Computed values

Task: estimate the r2SCAN on r2SCAN+rVV10 geometries result for a surface Hf atom (bonded to 6 O, and to O of the adsorbate; 1.9 Å below the adsorbate-free surface's top heavy atom; one of 2 alike) beside intact adsorbed tricarbonyl(1,3-cyclohexadiene)ruthenium on monoclinic HfO2(-111) hydroxylated to 2.3 bridged and 2.3 terminal OH groups/nm² (at a coverage of 0.76/nm²).
Answer: Q_Bader of Hf (ground state) 2.65 e, Q_Bader of Hf (final state, incl. core-hole charge) 2.79 e and range (max − min) of Hf 4f7/2 shifts over like atoms in the initial-state approximation 0.07 eV